First-principles data

Ga₃AlPSb₃ [Cm] was studied in GGA-PBE, where its unit-cell parameter a equals 14.14 Å, its unit-cell edge length b equals 4.275 Å, its unit-cell parameter c equals 7.396 Å, its density ρ equals 4.769 g cm⁻³, its average nearest-neighbor distance equals 2.539 Å and its lattice parameter β (conventional cell) equals 100.0 °.
Within GGA-PBEsol, SrLa₂P₂Cl₂ [Cc] (+0.5% equibiaxial strain in (001)) is found to have a unit-cell parameter a of 9.152 Å, a unit-cell edge length b of 12.69 Å, a unit-cell parameter c of 7.425 Å, a density ρ of 4.593 g cm⁻³, an average nearest-neighbor distance of 2.872 Å and a shortest Cl–neighbor distance in the first coordination shell of 2.891 Å.
cubic germanium(II) telluride was studied in GGA-PBEsol, where its unit-cell parameter a equals 5.906 Å, its density ρ equals 6.455 g cm⁻³, its average nearest-neighbor distance equals 2.953 Å and its minimum distance from Ge to any other atom equals 2.953 Å. Experiment gives it a = 6.01 Å (rocksalt) and a density of 5.97 g/cm³ (NaCl type, solid at the melting point).
ordered Sc₀.₇₅In₀.₂₅N [C2/m] (C2/m-type order, 42% pairs of dissimilar atoms) was studied in GGA-PBE, where its unit-cell parameter a equals 10.68 Å, its unit-cell edge length b equals 3.239 Å, its unit-cell parameter c equals 5.592 Å, its density ρ equals 5.326 g cm⁻³ and its average nearest-neighbor distance equals 2.244 Å.